{"compound": "HfO2 (polar orthorhombic Pca2₁) doped with Sr on 3.12% of the cation sublattice and charge-balanced by vacancies on 1.56% of O sites", "system": "(001) film, biaxial strain ε = +2%, one quasi-random cation arrangement in a Hf31SrO63 cell", "method": "LDA", "remark": "not checked against measurements", "lattice parameter a [Å]": 5.297, "b [Å]": 5.082, "c [Å]": 4.956}